Simulation summary

[PBEsol ΔSCF on r2SCAN+rVV10 geometries] (101) surface of α-cristobalite SiO₂ with a single-silanol density of 4.9 nm⁻², Ru atom (in C5H5O3Ru; bonded to 3 C, and to 2 O of the surface) of the adsorbed product of the step O-Ru(C5H5)* + O3 → O-Ru(C5H5O3)* (earlier: RuCp2 binds at O-H and loses Cp as CpH), adsorbed at a surface density of 0.61 × 10¹⁴ per cm² (remark: its lab check passed, but had no case like this; its calibration, in a metal, may not carry over; the product may have lower forms; about the mean of a spin-split line; less sure for a transition metal in a compound): Ru 3d5/2 core-level binding energy (CLBE, from the surface's pre-adsorption vacuum level, aligned to one measured peak) = 286.56 eV
[r2SCAN ΔSCF on r2SCAN+rVV10 geometries] Ru(0001) with one hcp-bound O atom per four top-layer Ru atoms (2×2 periodicity), surface Ru atom (bonded to 9 Ru, and to C of the adsorbate; 1.1 Å below the adsorbate-free surface's top heavy atom) beside intact adsorbed CpH, adsorbed at a surface density of 0.99 × 10¹⁴ per cm² (remark: its lab check passed, but had no case like this; a bond of the surface opens): Ru 3d5/2 core-level binding energy (CLBE, Fermi-level reference, aligned to one measured peak) = 279.61 eV, Ru 3d5/2 binding energy shift relative to the substrate peak = -0.38 eV, Ru 3d5/2 initial-state shift vs. the substrate line = -0.33 eV, final-state component of the Ru 3d5/2 CLS (referenced to the substrate line) = -0.05 eV
[HSE06 ΔSCF on r2SCAN+rVV10 geometries] Si(100)-(2×1) with the dangling bond of every dimer atom saturated by one F, Ru atom (in O2Ru; bonded to 2 O, and to 2 Si of the surface) of reacted RuO4 (split into O2Ru (on Si) and 2 × O (on Si)), adsorbed at a surface density of 0.85 × 10¹⁴ per cm² (remark: its lab check passed, but had no case like this; its calibration, in a metal, may not carry over; other products may be lower; less sure, as electrons probably drifted into a level that the hole pulls down; less sure for a transition metal in a compound): Ru 3d5/2 core-level binding energy (CLBE, from the surface's pre-adsorption vacuum level, aligned to one measured peak) = 288.67 eV